First-principles data

| Crystal | Case | Method | Remark | 0/-1 CTL with respect to the VBM of Si [eV] |
|---|---|---|---|---|
| regular Si-Si bond site with hydrogen added near the interface between SiO2 and a (001)-oriented Si substrate (model 3) | 1.6 Å from interface 1 on the Si side | TASK | one site in one model; the passivant doesn't stay bonded at the defect; the defect moves or rebonds away from this site; the same calculation in HSE06 missed its lab check | 0.80 |